Computed values

GGA-PBEsol gives a (11-20)-oriented surface of SnSiGe2 (R3m, rhombohedral) (H-passivated thin film, t = 8.2 Å) a film thickness t between the outermost non-hydrogen atom centers of 6.405 Å and a minimum interatomic distance excluding H atoms of 2.391 Å. GGA-PBEsol gives V(C) (q = 0) (site 4 of 4) in Si8C5Ge3 (P-4, tetragonal) (pure-element reservoirs, 32-atom supercell) a formation enthalpy of 2.27 eV. GGA-PBEsol predicts that the (0001) surface of Fe2Ni (P-3m1) (9.7 Å film) has an E_surf of 2.58 J/m². r²SCAN gives a (11-20)-oriented surface of Zn3MgO4 (P3m1, trigonal) (8.1 Å thick film) an electron affinity χ of 3.92 eV. r²SCAN predicts that ZnCuSe2 (R3m, rhombohedral) has a density of states N(E) averaged over approximately E_F ± 0.2 eV of 0.469 states/eV per atom and a mean Fermi velocity ⟨v_F⟩ of 4.609 10⁵ m/s. RPBE predicts that Bi(Se) (site 3 of 3) in Pd2Se3S (P2_1, monoclinic) (dopant: Bi, 16.7%) has a density of states N(E) averaged over approximately E_F ± 0.4 eV of 0.449 states/eV per atom. HSE06@PBE gives a neutral Mg-on-Zn antisite in MgZnGe2O6 (R3) (40-atom cell) a theoretical largest energy gap near the Fermi level of 5.054 eV and a theoretical E_LUMO − E_HOMO of 5.054 eV. HSE06@PBE predicts that a freestanding sheet of WMoSe4 (C2/m, monoclinic) (1 monolayer) has an IP of 5.32 eV.